| Compound | Space group | System | Functional | Remark | Result | experimental value |
|---|---|---|---|---|---|---|
| hexagonal TaNbV3Ge | P6_3mc, no. 186 | - | r²SCAN | - | net magnetic moment 0.0 μB/atom | - |
| cubic ThCoBi(110) slab | F-43m, no. 216 | non-spin-polarized | r²SCAN | - | surface energy 1.1 J/m2 | - |
| Fe4AlSi3 | P4/mmm | - | phonons alone in r2SCAN, at 300 K | - | mean free path of electrons at 300 K in r2SCAN, with any correction for spin-orbit coupling 41.6 nm; phonon-limited resistivity at 300 K 4.19 μΩ cm | - |
| orthorhombic CuPd3O4 | Pnnm, no. 58 | temperature: 300 | Boltzmann equation in r2SCAN+U | - | mean width of the phonons, as a share of their frequency, at 300 K by the Boltzmann equation in r2SCAN+U 0.46 %; share of the lattice thermal conductivity that is tunnelling between modes at 300 K by the Boltzmann equation in r2SCAN+U 0.56 % | - |
| hexagonal BP (boron phosphide) | P6_3/mmc, no. 194 | - | r2SCAN+rVV10 | - | formation energy 0.0 eV/atom | BP (cubic, F-43m): formation enthalpy = -27.6 kcal/mol (298 K) |
| CaSn3 | Pm-3m | - | DFT-LDA | - | shear modulus 29 GPa; Young's modulus 74 GPa | - |
| ZnThN2 | Pnma | - | HSE | - | formation energy -1.0 eV/atom | - |
| CuPtO2 | Pmna | - | r2SCAN+U with the gap of HSE06, with independent particles | - | film's extinction coefficient k at 365 nm 1.21; film's refractive index n at 365 nm 3.00 | - |
| monoclinic K5OCl | C2/c, no. 15 | - | r²SCAN | - | resistivity at 300 K of a square wire 8 nm wide in r2SCAN, with any correction for spin-orbit coupling 76.3 μΩ cm; Drude lifetime of the electrons at 300 K in r2SCAN, with any correction for spin-orbit coupling 30.9 fs; phonon-limited resistivity at 77 K by Ziman's formula in r2SCAN, with any correction for spin-orbit coupling 7.03 μΩ cm; plasma energy in r2SCAN, with any correction for spin-orbit coupling 2.10 eV; rise of the phonon-limited resistivity with temperature at 300 K in r2SCAN, with any correction for spin-orbit coupling 0.350 % per K; ratio of the highest to the lowest resistivity by direction in r2SCAN, with any correction for spin-orbit coupling 5.36 | - |
| trigonal Hg2Ta3Se6 | P3m1, no. 156 | gap: HSE06 | Meep, on r2SCAN+rVV10 | - | mask's difference in best focus between two pitches 6.0 nm; contrast of the mask's dense lines 95.6 % | - |
| InGa2Se3S | Cc | no spin | r2SCAN+rVV10 | - | volume 26 Å³/atom | - |
| trigonal Nd2ScInO6 | P31m, no. 157 | gap: G0W0 | the Bethe-Salpeter equation (on r2SCAN's bands, from G0W0's gap) | 4f levels left out | computed photon energy of the first bright exciton (counted from G0W0's gap) 4.35 eV | - |